{"compound": "boron carbide", "space_group": "Cm, #8", "system": "Si interstitial defect", "method": "DD-RSH-CAM", "shortest Si–C separation, defect charge +4 [Å]": 1.83, "shortest Si–C separation, defect charge +2 [Å]": 1.91, "shortest Si–B separation, defect charge -1 [Å]": 1.83}